Computed values

Q: What does SevenNet-l3i5 (machine-learned potential) give for NiAl5 (space group I4/mcm)?
A: The shear modulus (Hill average) is 30.18 GPa, the Young's modulus (Hill average) is 82.12 GPa, the elastic constant C11 is 138.1 GPa, the elastic constant C12 is 75.74 GPa, the elastic constant C13 is 69.64 GPa and the elastic constant C33 is 180.5 GPa.